Computed values

formula	case	functional	remark	share of the valence band maximum on layer 6 from the bottom [%]	conduction band minimum relative to the vacuum above (at K) [eV]	share of the conduction band minimum on layer 1 from the bottom [%]	share of the conduction band minimum on layer 2 from the bottom [%]	share of the conduction band minimum on layer 3 from the bottom [%]	share of the conduction band minimum on layer 4 from the bottom [%]
6L WS2 (AbA/CaC/AbA/BcB/AbA/BcB)	sites lettered from the bottom, anions in capitals	HSE06 on r²SCAN+rVV10 geometries	not checked against measurements	5	-3.900	0.00	100	0.00	0.00